DFT results

According to LAK, W2P3 in P-6m2, no. 187 has a density of states within about 0.2 eV of the Fermi level of 0.216 states/eV per atom.

According to r²SCAN, Ta3MoW4 in Cmmm, no. 65 has a density of states within about 0.2 eV of the Fermi level of 0.503 states/eV per atom.

At the optB88-vdW level, rock-salt InN in Fm-3m shows a density of states within about 0.2 eV of the Fermi level of 0.141 states/eV per atom.

According to GGA-PBEsol, WAl in P4/mmm, no. 123 (keeping the TiAl lattice) has a density of states within about 0.2 eV of the Fermi level of 0.801 states/eV per atom and a mean Fermi velocity of 5.765 10⁵ m/s.

At the LDA level, Rh4Ni in I4/m, no. 87 shows a density of states within about 0.2 eV of the Fermi level of 1.440 states/eV per atom.

At the r²SCAN level, Au3Zn in P4/mmm, no. 123 shows a density of states within about 0.2 eV of the Fermi level of 0.264 states/eV per atom, a mean Fermi velocity of 11.91 10⁵ m/s, a Drude plasma energy (mean over directions) of 8.524 eV, a Drude plasma energy (in the basal plane) of 8.508 eV, a Drude plasma energy (along c) of 8.556 eV and a resistivity times mean free path, ρλ (mean over directions) of 9.062 10⁻¹⁶ Ω m².

At the LDA+SOC level, La2AgAuIn2Ga4 in C2 (+1.6% biaxial strain in the (001) plane) shows a density of states within about 0.2 eV of the Fermi level of 0.316 states/eV per atom.

At the GGA-PBEsol level, TaTiN2 in Pmma (on the lattice of TaMoN2) shows a density of states within about 0.2 eV of the Fermi level of 0.455 states/eV per atom.

At the GGA-PBEsol level, ordered Hf0.5Zr1.5Ag in P4mm, no. 99 shows a density of states within about 0.2 eV of the Fermi level of 0.613 states/eV per atom, a shear modulus (Hill average) of 44.79 GPa, a Young's modulus (Hill average) of 119.0 GPa, an elastic constant C11 of 175.1 GPa, an elastic constant C12 of 60.80 GPa and an elastic constant C13 of 106.2 GPa.

According to r²SCAN+rVV10, ditantalum silicide (Ta2Si) in I4/mcm, no. 140 has a density of states within about 0.2 eV of the Fermi level of 0.498 states/eV per atom.

At the AM05 level, YTiAu2Ge2 in P3m1, no. 156 (keeping the YScAu2Ge2 lattice) shows a density of states within about 0.2 eV of the Fermi level of 0.677 states/eV per atom and a largest spin moment on one atom of 0.000 μB.

According to r²SCAN-L, Ru2Al3 in I4/mmm, no. 139 ([100] axis strained uniaxially by -2%) has a density of states within about 0.2 eV of the Fermi level of 0.277 states/eV per atom, an energy relative to the unstrained cell of 4.677 meV/atom and a uniaxial stress, positive in tension of -5.306 GPa.

At the HSE level, Mg6Ga2N in Fm-3m shows a density of states within about 0.2 eV of the Fermi level of 0.343 states/eV per atom.

According to r²SCAN, Mn3SnGe2 in P6/mmm, no. 191 has a density of states within about 0.2 eV of the Fermi level of 0.415 states/eV per atom, a spin polarisation near the Fermi level of -22.78 % and a largest spin moment on one atom of 2.524 μB.

At the LDA level, Lu2ZrN2 in R-3m, no. 166 shows a density of states within about 0.2 eV of the Fermi level of 0.424 states/eV per atom.

According to HSE, infinite-layer CaCuO2 ((110) in-plane biaxial strain of +0.8%) has a density of states within about 0.2 eV of the Fermi level of 0.139 states/eV per atom.